DFT results

amorphous Ga-Zn-O with Ga:Zn = 1:2, Zn atom (bonded to 4 O at 1.84 to 2.24 Å), defect-free, quenched sample 7 / LAK on r2SCAN geometries (remark: such values missed their lab check; a learned potential made the glass) / ⁶⁷Zn NQCC (C_Q) 43.3 MHz
amorphous Ga-Zn-O with Ga:Zn = 1:1, Zn atom (bonded to 4 O; 3.90 Å from the defect) at an O vacancy holding one H (charge +1; as H on metal; the missing O was bonded to 2 Ga and 1 Zn; nearest metals Ga at 1.5 Å, Ga at 2.1 Å, Zn at 2.3 Å, Ga at 3.3 Å and Ga at 3.4 Å) / r2SCAN meta-GGA (remark: such values missed their lab check; a learned potential made the glass) / ⁶⁷Zn NQCC (C_Q) -22.2 MHz / electric-field-gradient (EFG) asymmetry η 0.85
amorphous mixed oxide of indium, gallium and zinc in the atomic proportions 2:1:3, Zn atom (bonded to 4 O at 1.95 to 2.13 Å), defect-free, quenched sample 5 / LAK on r2SCAN geometries (remark: such values missed their lab check; a learned potential made the glass) / ⁶⁷Zn NQCC (C_Q) 22.3 MHz
amorphous Ga-Zn oxide (Ga:Zn = 1:5), Zn atom (with a share of the trapped electrons; neighbours O at 2.02, 2.03 and 2.11 Å; nearest metal Zn at 2.51 Å; 1.54 Å from the defect) at an O vacancy (charge 0; the missing O was bonded to 1 Ga and 3 Zn; nearest metals Zn at 1.5 Å, Zn at 1.6 Å, Zn at 1.6 Å, Ga at 2.6 Å and Zn at 3.2 Å) / HSE06 on r2SCAN geometries (remark: such values missed their lab check; a learned potential made the glass) / ⁶⁷Zn NQCC (C_Q) -11.1 MHz / electric-field-gradient (EFG) asymmetry η 0.64